Calculated properties

BeSiSb2 (space group Amm2, orthorhombic)
functional: DFT-r2SCAN
bulk modulus: 60 GPa

Nb3B2 (space group P4/mbm, tetragonal)
functional: BEEF-vdW
electronic density of states near the Fermi level (within about 0.2 eV): 0.270 states/eV per atom

SnBeNa2P2 (space group P3m1, trigonal)
functional: DFT-PBEsol
remark: without LO-TO splitting
top zone-centre optical mode: 600 cm^-1

Sc2SbTe (space group Pmmn, orthorhombic)
functional: DFT (LDA)
electronic density of states near the Fermi level (within about 0.2 eV): 0.525 states/eV per atom

InFeRuNb (space group F-43m, cubic)
functional: RPA@r2SCAN
E_f: -0.17 eV per atom

PbSnCdMgS4 (space group I-4, tetragonal)
functional: DFT-HSE06
density: 4.212 g cm⁻³
mean nearest-neighbor separation: 2.576 Å
unit-cell edge length a: 6.048 Å
cell parameter along the c axis: 12.74 Å
mean distance between the lead site and the 4 closest atoms: 2.843 Å

ZrHf4C4 (space group I4/m, tetragonal)
functional: N12
E_f: -0.90 eV per atom

GeSi6C7 (space group Imm2, orthorhombic)
functional: DFT-PBEsol
remark: doubtful
electron effective mass: 0.29 m₀

SnTaSe2 (space group P63/mmc, hexagonal)
functional: r2SCAN+SOC
electronic density of states near the Fermi level (within about 0.2 eV): 0.351 states/eV per atom

SnZnTi (space group P63/mmc, hexagonal)
functional: DFT-HSE06
E_f: -0.13 eV per atom

zircon-type VScO4
functional: DFT-r2SCAN
E_f: -3.17 eV per atom

HfZr2Ti2O10 (space group R3m), at 5 GPa
functional: SevenNet-0 (machine-learned potential)
cell volume per atom: 10.3 Å3/atom

SnSiO4 (space group P4122, tetragonal)
functional: PBEsol+D3(BJ)
remark: doubtful
hole effective mass mh* harmonically averaged over directions: 2.622 m₀

Fe4GdBaO7 (space group I-4, tetragonal)
functional: TASK
electronic density of states near the Fermi level (within about 0.4 eV): 0.357 states/eV per atom
electron spin polarization in an energy window around EF: -100 %
largest local magnetic moment (spin contribution): 6.759 μB

Bi2Al2Ca (space group P63/mmc, hexagonal), constrained to the CaIn2Bi2 lattice
functional: DFT-PBEsol
shear modulus (VRH average): 18.61 GPa
E_Hill: 44.30 GPa
elastic constant C11: 51.86 GPa
elastic constant C12: 12.04 GPa
elastic constant C13: 10.37 GPa
elastic constant C33: 45.89 GPa

In4Sn4SbP3 (space group P-43m)
functional: PET-OMAD-S (machine-learned potential)
cell volume per atom: 27.5 Å3/atom

TiCoCu2Se4 (space group I-42m, tetragonal)
functional: revTPSS
remark: doubtful: it includes the strain energy of another functional's geometry
E_f: -0.31 eV per atom

Pb3MgSe4 (space group P-43m, cubic)
functional: DFT-PBEsol
theoretical minimum vertical band gap: 0.897 eV

ZrRuN2 (space group C2/m, monoclinic)
functional: DFT-r2SCAN
mean distance between the ruthenium site and the 6 closest atoms: 2.185 Å

Co5Zn3 (space group Cmmm)
functional: PBEsol+SOC
theoretical VBM–CBM gap: 0.00 eV

Mg2Sc2Au (space group I4/mmm)
functional: DFT-HSE06
electronic density of states near the Fermi level (within about 0.2 eV): 0.467 states/eV per atom

VCsI6 (space group F-43m, cubic)
functional: DFT-PBEsol
E_f: -0.79 eV per atom

MnTaSe5 (space group P21/m, monoclinic), magnetic ordering: ferromagnetic
functional: rVV10
total magnetic moment per atom: 0.52 μB per atom

CuCo4Ti3 (space group R-3m, rhombohedral)
functional: EAM (force field)
remark: without LO-TO splitting
top zone-centre optical mode: 287 cm^-1

Ir2W3Ta (space group Cmmm, orthorhombic)
functional: DFT-PBEsol
remark: doubtful: it relaxed to a cell whose proportions differ from the given one's by over 8%
θD from elastic constants: 280.5 K

Fe13Ge3 (space group Pm-3m, cubic), +0.75% [110] uniaxial strain
functional: DFT-HSE06
total magnetic moment per atom: 2.29 μB per atom

Zr3AlN (space group Cmcm), +1.5% uniaxial strain along [001]
functional: HSEsol
theoretical VBM–CBM gap: 0.00 eV

CuYO3 (space group R-3c, rhombohedral)
functional: DFT-r2SCAN
electronic density of states near the Fermi level (within about 0.2 eV): 0.229 states/eV per atom

C2H6Zn (space group P21/c, monoclinic)
functional: DFT (LDA)
remark: doubtful: it includes the strain energy of another functional's geometry
E_f: -0.05 eV per atom

Se2Te (space group C2, monoclinic)
functional: M06-SX
theoretical minimum vertical band gap: 1.648 eV

Co2P (space group Fm-3m)
functional: DFT-PBEsol
density: 7.474 g cm⁻³
mean nearest-neighbor separation: 2.206 Å
unit-cell edge length a: 5.095 Å
mean distance between the phosphorus site and the 6 closest atoms: 2.206 Å
measured: Co2P (Pnma): density 7.55 g/cm³ (X-ray)

Cu2NiBa (space group R3m, rhombohedral)
functional: MACE-MPA-0 (machine-learned potential)
shear modulus (VRH average): 20.40 GPa
E_Hill: 53.74 GPa
elastic constant C11: 119.0 GPa
elastic constant C12: 47.44 GPa
elastic constant C13: 14.42 GPa
elastic constant C33: 74.28 GPa